Simulation summary

Crystal  Symmetry  Case  Method  Remark  Result
Zr6Si2O15F  P1, no. 1  pair in the middle configuration  PET-OMat-S+D3(BJ) (machine-learned potential)  -  interaction energy of the pair (negative for attraction) 2.040 eV
ordered CuIn1.5Ga1.5P2S2  I222, no. 23  -  HSE06  doubtful: it includes the strain energy of another functional's geometry  energy of mixing from CuIn3P2S2 and CuGa3P2S2 in the P-4m2 structure 7.328 meV/atom
Zr5RuCo4(110)  P4/mmm, no. 123  thickness t = 9.0 Å  r²SCAN  -  density of states within about 0.2 eV of the Fermi level 0.657 states/eV per atom; spin polarisation near the Fermi level 9.62 %; largest spin moment on one atom 1.466 μB
Ga7P4Sb3  Cm, no. 8  neutral Sb antisite on the P site (Sb_{P}) (site 3 of 4), 42-atom supercell, referenced to the pure elements  r²SCAN  -  formation energy 0.47 eV
Mn6BGe2  P-62m  neutral Mn vacancy (14-fold site), 27-atom cell  LDA  -  density of states within about 0.4 eV of the Fermi level 0.836 states/eV per atom; spin polarisation near the Fermi level -9.29 %; net spin moment of the cell 47.71 μB; largest spin moment on one atom 3.288 μB
Cd5HgS3Se3  P3m1, no. 156  Zn-for-Hg substitution (Zn_{Hg}), site fraction 1/4  PBE0  -  calculated widest gap near the Fermi level 1.922 eV; calculated gap between filled and empty levels 1.922 eV
Mo2Cr3C2  C2/m, no. 12  -  LDA  -  density of states within about 0.4 eV of the Fermi level 0.715 states/eV per atom
SrAuIn  Pnma  (100) surface, 3.8 Å film  r2SCAN+SOC  -  work function 3.39 eV